At the TASK level, missing N atom near the interface of a HfO$_2$ film on GaN(0001) (0.9 Å into GaN from interface 2, N-polarity (000-1) face of GaN touching HfO$_2$, 3 bonds to Ga and 1 to Hf) (remark: one site in one model; one charge is only metastable; the same calculation in HSE06 missed its lab check) shows a -1/-2 trap level above the GaN valence band edge of 3.39 eV and a -1/-3 trap level above the GaN valence band edge of 3.20 eV.
According to TASK, V_N + H near the Al$_2$O$_3$/GaN(0001) interface (depth 0.9 Å in the GaN, N-polar (000-1) face against Al$_2$O$_3$, interface 2) (remark: one site in one model; a metastable level in HSE06; the passivant doesn't stay bonded at the defect; an unsure charge correction; the same calculation in HSE06 missed its lab check) has a +4/+3 trap level above the GaN valence band edge of 0.38 eV, a +3/+2 trap level above the GaN valence band edge of 0.16 eV and a +2/+1 trap level above the GaN valence band edge of 2.50 eV.
According to TASK, a Ga vacancy near the interface between Al$_2$SiO$_5$ and GaN(0001) (3.5 Å into the GaN from interface 1 (Ga-face (0001) GaN against Al$_2$SiO$_5$), site bonded to 4 N) (remark: one site in one model; a metastable level in HSE06; the defect moves or rebonds away from this site; includes a wider rearrangement of the stack; not converged with the cell's size; the same calculation in HSE06 missed its lab check) has a +2/+1 trap level above the GaN valence band edge of 1.75 eV and a +2/-1 trap level above the GaN valence band edge of 1.39 eV.
According to TASK, an N vacancy near the interface of Si$_3$N$_4$ on polar GaN surfaces (amorphous Si$_3$N$_4$ on GaN(000-1) (N face), interface no. 2, 1.4 Å from the interface into the Si$_3$N$_4$) (remark: one site in one model; a metastable level in HSE06; the same calculation in HSE06 missed its lab check) has a +1/0 trap level above the GaN valence band edge of 2.94 eV and a 0/-1 trap level above the GaN valence band edge of 1.74 eV.
At the HSE level, the V_N + 2H defect close to the interface of SiO$_2$ on the polar faces of GaN (depth 1.3 Å in the GaN, Ga-polar (0001) face against SiO$_2$, interface 1) (remark: one site in one model; a metastable level; the passivant doesn't stay bonded at the defect; the defect moves or rebonds away from this site; includes a wider rearrangement of the stack; its depth differs with its charge; this method missed its lab check) shows a +5/+4 trap level above the GaN valence band edge of 1.47 eV, a +4/+3 trap level above the GaN valence band edge of 1.30 eV, a +3/+2 trap level above the GaN valence band edge of 1.71 eV and a +2/+1 trap level above the GaN valence band edge of 0.93 eV.
According to HSE, a V_N–F complex near the pseudomorphic Al$_{0.25}$Ga$_{0.75}$N/GaN(0001) interface (1.0 Å into the Al0.25Ga0.75N from interface 1, the Ga face, (0001), of GaN against Al0.25Ga0.75N) (remark: one site in one model; this method missed its lab check) has a +2/0 trap level above the GaN valence band edge of 2.74 eV.
At the HISS level, an H interstitial near the interface of pseudomorphic Al$_{0.5}$Ga$_{0.5}$N with GaN(0001) (interface 1: Ga-face GaN(0001)/Al$_{0.5}$Ga$_{0.5}$N, 2.7 Å into GaN, coordination: 1 N (q = +1), 3 Ga (q = -1)) (remark: one site in one model; one charge is only metastable; the same calculation in HSE06 missed its lab check) shows a +1/0 trap level above the GaN valence band edge of 4.29 eV.